Calculated properties

compound, symmetry, case, theory, remark, result
InAlO3, P63/mmc, -, HSE06, -, computed smallest direct gap 4.39 eV; computed SOC-corrected band gap 4.06 eV
KBa23Co7O40N, C2, -, HSE06, -, ρ 5.75 g/cm3; decomposition energy ΔE_d (compound minus competing phases) 16 meV atom⁻¹
Pd21Rh3Y8, P-6m2, -, r²SCAN, -, incompressibility 140 GPa
Mg46N31H3, P1, (11-1) surface, r²SCAN, may be polar, specific surface energy 1.16 J/m²